MnSr2O3Cl (#129)
functional: r²SCAN
formation energy per atom: -2.75 eV atom⁻¹

InRh2Sc2 (#127)
functional: r²SCAN
formation energy per atom: -0.82 eV atom⁻¹

AgMn3CrSe5 (R3m)
functional: r²SCAN
formation energy per atom: -0.75 eV atom⁻¹

K3Au3As2 (R-3m)
functional: r²SCAN
formation energy per atom: -0.58 eV atom⁻¹